crystal  case  functional  remark  ¹⁷O C_Q [MHz]
non-crystalline InGaZnO4 formed by cooling at 3 kelvin per picosecond  O atom (bonded to 3 In and 1 Ga; 2.94 Å from the defect) at an O vacancy (charge +2; the missing O was bonded to 1 In, 1 Ga and 2 Zn; nearest metals Zn at 2.1 Å, Zn at 2.3 Å, In at 2.5 Å, Zn at 3.0 Å and Ga at 3.1 Å)  LAK on r2SCAN geometries  such values missed their lab check; a learned potential made the glass; includes a lasting rearrangement of the glass  3.11